Calculated properties

An O atom (of a hydroxyl; neighbours Zn at 1.97 Å (which has 4 O), Ga at 2.21 Å (5 O), In at 2.25 Å (6 O); H at 0.968 Å; 0.97 Å from the defect) at interstitial H (charge +1; as a hydroxyl; nearest metals Zn at 2.5 Å, Ga at 2.7 Å, In at 2.8 Å, Zn at 2.9 Å and Zn at 3.0 Å) in low-density non-crystalline InGaZnO4 (mass density 5.53 g/cm³) (broadening = 1 eV, energy calibrated to expt. ZnO peak) was studied in r2SCAN with a full core hole (remark: not checked against measurements; a learned potential made the glass), where its peak cross-section of the O K-edge absorption (1st of 3 peaks) equals 1.33 Mb, its peak cross-section of the O K-edge absorption (2nd of 3 peaks) equals 0.71 Mb and its peak cross-section of the O K-edge absorption (3rd of 3 peaks) equals 0.68 Mb.